With TASK on r2SCAN geometries, we obtain for Ge-doped InAlP2 (P-4m2, 1.4×10²¹ cm⁻³, 12.5% of In sites substituted) (ordered alloy, periodic array of neutral dopants, at the undoped r2SCAN lattice, no spin-orbit coupling) (remark: not checked against measurements) a calculated mean energy of the majority-spin impurity band in the gap (above the valence band edge) of 1.93 eV, a calculated bottom of the majority-spin impurity band in the gap (above the valence band edge) of 1.55 eV, a calculated top of the majority-spin impurity band in the gap (above the valence band edge) of 2.08 eV, a filling of the majority-spin impurity band in the gap of 94 %, a share on Ge of the majority-spin impurity band in the gap of 29 % and a share on Ge's neighbors of the majority-spin impurity band in the gap of 45 %. Calculations on C-substituted cubic BN (F-43m) ([C] = 5.3×10²¹ cm⁻³, 6.25% of B sites) (periodic array of neutral dopants, at the undoped r2SCAN lattice, site symmetry 3m, no spin-orbit coupling) with LAK on r2SCAN geometries (remark: not checked against measurements; the valence band edge is ill-defined) yield a calculated mean energy of the majority-spin impurity band in the gap (above the valence band edge) of 3.55 eV, a calculated bottom of the majority-spin impurity band in the gap (above the valence band edge) of 3.03 eV, a calculated top of the majority-spin impurity band in the gap (above the valence band edge) of 3.75 eV, a filling of the majority-spin impurity band in the gap of 100 %, a share on C of the majority-spin impurity band in the gap of 46 % and a share on C's neighbors of the majority-spin impurity band in the gap of 33 %.